Simulation summary

According to RPBE on rescaled r2SCAN geometries, Ar bound to the Ti vacancy in titanium carbide (Fm-3m, #225) (remark: not checked against measurements; the lowest interstitial has a host atom off its site, which may take a high barrier to reach; the lone vacancy reconstructs, with host C displaced off the lattice sites) has a log₁₀ cv for 50% Ar trapping at 100 °C (cv in vacancies per host atom) of -50.6, a log₁₀ cv for 50% Ar trapping at 400 °C (cv in vacancies per host atom) of -27.9 and a log₁₀ cv for 50% Ar trapping at 800 °C (cv in vacancies per host atom) of -17.3.